{"compound": "GaAl3N4", "space_group": "P-43m", "method": "DFT-PBEsol", "lattice parameter along the a axis [angstrom]": 4.407, "D_calc [g/cm3]": 4.011, "mean NN distance [angstrom]": 1.902, "average distance from Ga to its 4 nearest neighbors [angstrom]": 1.949}